DFT results

r²SCAN with semicore states run on amorphous InGaZnO4 of low density (4.75 g/cm³), In atom (bonded to 5 O at 2.03 to 2.40 Å), defect-free, quenched sample 1 (remark: such values missed their lab check, which had only other elements; a learned potential made the glass) finished: indium-115 quadrupolar coupling C_Q = 343 MHz